Computed values

Crystal	Case	Method	Remark	Thermodynamically stable charge state with E_F at the valence band maximum of amorphous InGa3Zn2O8 [e]	q(E_F = E_CBM), a-InGa3Zn2O8 [e]
W on Ga's site near the interface of amorphous HfO2 on amorphous InGa3Zn2O8	0.9 Å into the amorphous InGa3Zn2O8 from interface 2, at a site bonded to 4 O	HISS	one site in one model; shallow levels aren't counted; includes a wider rearrangement of the stack	3	2
interstitial O near the interface of amorphous Al2O3 on amorphous InGa3Zn2O8	3.6 Å into the amorphous Al2O3 from interface 1, bonded to 1 Al + 1 O at charge +1, bonded to 4 Al at charge -2	TASK	one site in one model; shallow levels aren't counted	0.00	-2